Calculated properties

Compound	Symmetry	System	Functional	Remark	ΔH_f (E_F = E_VBM + E_g/2) [eV]
chalcopyrite GaAs0.5P0.5	-	P_{As}, in the growth that favours it most	r2SCAN with HSE06 band edges	-	-0.02
La2SiO4Se	No. 57	Se_{O}, site 8e at 0.45 0.23 0.62, in the growth that favours it most	r2SCAN with HSE06 band edges	further charges may be stable	2.71
CdSiAsP	No. 9	C_{As}, in the growth that favours it most	r2SCAN with HSE06 band edges	-	2.11
CsTeSe3	P21/c	O on Se's site, site 4e at 0.12 0.6 0.47, in the growth that favours it most	r2SCAN+rVV10 with HSE06 band edges	further charges may be stable	1.13
LiAsF6	No. 148	H_{i}, in the growth that favours it most	r2SCAN with HSE06 band edges	-	0.61
beta-RuP4	No. 2	Se_{P}, site 2i at 0.18 0.16 0.78, in the growth that favours it most	r2SCAN with HSE06 band edges	further charges may be stable	0.83
Lu5GaS9	P-1	Ga vacancy, in the growth that favours it most	r2SCAN with HSE06 band edges	further charges may be stable	2.49
barium tin telluride (Ba5SnTe6)	No. 12	Te_{Sn}, in the growth that favours it most	r2SCAN+rVV10 with HSE06 band edges	further charges may be stable	1.35
SrWON2	P1	C on N's site, site 1a at 1.0 0.03 0.5, in equilibrium with the phases into which the crystal would decompose	r2SCAN with HSE06 band edges	-	3.19
ordered InAs0.875P0.125	No. 216	As_{In}, site 16e at 0.13 0.13 0.13, in the growth that favours it most	r2SCAN+rVV10 with HSE06 band edges	further charges may be stable	1.02
K3(CO3)F	R-3c	O vacancy, in the growth that favours it most	r2SCAN with HSE06 band edges	further charges may be stable	1.09
ordered Mg0.75Zn0.25O	No. 123	V_{Mg}, site 2h at 0.5 0.5 0.25, in the growth that favours it most	r2SCAN with HSE06 band edges	further charges may be stable	0.66
In6MoO12	R-3	interstitial H, in the growth that favours it most	r2SCAN with HSE06 band edges	further charges may be stable	-0.62
BaZn3V2O10H2	No. 166	N_{O}, site 6c at 0 0 0.21, in the growth that favours it most	r2SCAN with HSE06 band edges	By its imaginary polar vibration the perfect crystal would distort at 0 K, and these numbers are for the undistorted form	2.85
cadmium beryllium selenide (Cd3BeSe4)	No. 215	N_{Se}, in the growth that favours it most	r2SCAN+rVV10 with HSE06 band edges	further charges may be stable	3.03
monoclinic ScNa3F6	-	H_{i}, in the growth that favours it most	r2SCAN with HSE06 band edges	-	0.80